Calculated properties

When G-La2O7Si2 (space group P2_1/c) is calculated with HSE06, the theoretical least direct gap is 7.01 eV, the density is 4.67 g/cm³ and the energy above competing phases is -42 meV/atom. Experimentally, it has a density of 4.71 g/cm³ (type G (pseudo-orthorhombic, P21/n), powder, X-ray density).
We ran PBEsol on AuNb6Rh (space group Pm-3) and found that its theoretical band gap is 0.00 eV.
We ran HSE06 on K2MgO4Sn (space group I-4) and found that its theoretical least direct gap is 4.42 eV.
When GaO4V2 (space group I4_1/amd) is calculated with r2SCAN, the formation energy is -2.42 eV/atom.
We ran r2SCAN+rVV10 on InGe2Sb (space group I-42d) and found that its bulk modulus is 53 GPa.
When a (114) slab of Cu3Pd4Si (space group I4/mmm) (sites: 1) is calculated with RPA, on RPBE's structures, the adsorption energy of H in the RPA is -0.32 eV, the adsorption energy of S in the RPA is -1.75 eV and the adsorption energy of H less that of S in the RPA is 1.43 eV.
When Bi4C3Sc10 (space group I4/mmm) is calculated with r2SCAN, the magnetic moment is 0.00 μB/atom.
When Br8Na6Sr (space group Fm-3m) is calculated with HSE06, the theoretical band gap is 5.50 eV.
We ran r2SCAN+U on a (110) slab of Mo2O6Ta (space group P4_2nm) (remark: with the H2O split) and found that its adsorption energy of H2O on a metal or metalloid ion is -1.46 eV and its adsorption energy of H2O on a metal or metalloid ion less that of NH3 is 0.07 eV.
When a (021) slab of BaCa15Ge16O48 (space group Cm) is calculated with r2SCAN, the surface energy is 1.28 J/m2.
When a (121) slab of AlNa3P2 (space group Ibam) is calculated with r2SCAN, the surface energy is 0.46 J/m2.
We ran DD-r2SCANH with spin-orbit coupling on CdSiP2 (space group I-42d) and found that its excess of the least direct gap over the band gap by DD-r2SCANH is 0.00 eV.
We ran r2SCANh on Al24BiN32Sc7 (space group Cm) (NSP calculation) and found that its volume is 11.5 Å³/atom.
When HTeY (space group P-6m2) is calculated with r2SCAN, the magnetic moment is 0.00 μB/atom.
We ran r2SCAN on the (101) surface of ZrPd2Al5 (space group I4/mmm) and found that its surface energy is 1.68 J/m2.
We ran r2SCAN on Ba3O5Ti (space group I4/mcm) and found that its shear modulus is 38 GPa and its Young's modulus is 98 GPa.
We ran r2SCAN on AlFeO6Sr2 (space group Fm-3m) and found that its density is 5.48 g/cm³ and its cohesive energy is 5.50 eV/atom.
When As4Ni4Y3 (space group Immm) is calculated with r2SCAN, the volume is 17.1 Å³/atom.
When Ba2MgTeO6 (space group Fm-3m) is calculated with r2SCAN, the theoretical band gap is 2.91 eV.
When CoMg (space group Fd-3m) is calculated with r2SCAN, the largest atomic moment is 1.99 μB, the magnetisation is 0.61 T, the size of the spin polarisation at Fermi level is 51 % and the lead of parallel spins over the best other order is 74 meV per magnetic atom.
We ran r2SCAN+rVV10 on Fe2Ru4Y3 (space group P-1) and found that its formation energy is -0.24 eV/atom.
We ran HSE06 on Ca4Ga2N (space group I4_1/amd) and found that its theoretical band gap is 0.00 eV.
When Ni3Si4Zr2 (space group Cmce) is calculated with r2SCAN, the elongation of the equilibrium shape is 1.04, the flatness of the equilibrium shape is 1.06, the share of the equilibrium shape on its main form of face is 29.4 %, the mean surface energy of the equilibrium shape is 1.95 J/m², the formation energy of a 5 nm particle is -0.601 eV per atom and the sphericity of the equilibrium shape is 0.96.
When CHfNb (space group Imma) is calculated with r2SCAN, the mean surface energy of the equilibrium shape is 2.25 J/m², the share of the equilibrium shape on its main form of face is 49 %, the flatness of the equilibrium shape is 1.056, the elongation of the equilibrium shape is 1.01, the sphericity of the equilibrium shape is 0.90 and the formation energy of a 5 nm particle is -0.330 eV per atom.
When CoSn2 (space group I4/mcm) is calculated with PBEsol, the magnetic moment is 0.00 μB/atom.
When Cu3Nb (space group Pmmn) is calculated with r2SCAN, the bulk modulus is 180 GPa.
When HfMoTc2 (space group Fm-3m) is calculated with r2SCAN, the volume is 15.9 Å³/atom.
We ran r2SCAN+rVV10 on a (130) slab of SiY2Zn5 (space group Cmcm) and found that its surface energy is 1.63 J/m2.
We ran r2SCAN on Ca5Rh14B10 (space group Fmmm) and found that its shear modulus is 101 GPa and its Young's modulus is 258 GPa.
We ran r2SCAN on ScPd3Zn2 (space group Cmmm) and found that its volume is 15.1 Å³/atom.
We ran r2SCAN+rVV10 on a (100) slab of Cd2HgS2Se (space group Imm2) and found that its surface energy is 0.47 J/m2.
We ran r2SCAN on KLuGe2O6 (space group C2/c) (remark: no self-trapped carrier was found) and found that its electron self-trapping energy is 0.00 eV.